monoclinic ZrO2 (P21/c), vacancy on O's site, fourfold O site, neutral; r²SCAN (remark: a lower structure may have been missed; this charge state may not be the stable one); distance from the vacancy site to its 2 nearest Zr neighbors: 2.16 angstrom; 3rd shortest vacancy–Zr distance: 2.26 angstrom; vacancy–Zr distance (4th nearest Zr atom): 2.28 angstrom; distance from the vacancy site to its 2 nearest O neighbors: 2.52 angstrom; 3rd shortest vacancy–O distance: 2.60 angstrom; vacancy–O distance (4th nearest O atom): 2.61 angstrom
SiHCl3* dissociation into SiCl3* and H* on Si-terminated NbSi2(10-12) with 9.1 preadsorbed Cl atoms per nm², A = 1.53 nm²; RPBE//rev-vdW-DF2 (remark: the layer has a lower arrangement that the search missed; the surface itself rearranges; counts from the reactant's rearranged layer; the top may be too high, as its layer is in a higher form than the reactant's; the search may have missed a lower arrangement of the layer; may include a further rebuilding of the surface; the clean surface's value is doubtful); change in apparent activation energy relative to the clean surface, both measured from the gas phase: 2.45 eV
wurtzite AlN (P6_3mc, hexagonal), yttrium-magnesium pair (Y_Al–Mg_Al), ground-state configuration in each charge state; HSE06 (remark: not checked against measurements); lowest principal value of the elastic dipole tensor for q = -1, E_F = E_VBM (positive = expansive): 10.5 eV; middle eigenvalue of the elastic dipole tensor, charge state -1, E_F at the valence band maximum (positive for lattice expansion): 29.7 eV; maximum principal elastic dipole, charge -1, E_F − E_VBM = 0 (positive for expansion): 30.8 eV
ZnO (P63mc) with Pb on 6.25% of the Zn sites (2.6×10²¹ cm⁻³), periodic array of neutral dopants, at the undoped r2SCAN lattice, no spin-orbit coupling; r²SCAN (remark: not checked against measurements); calculated band gap of the pristine host: 1.232 eV; calculated energy gap between the highest occupied and lowest unoccupied bands of the doped cell on the k-point mesh: 1.415 eV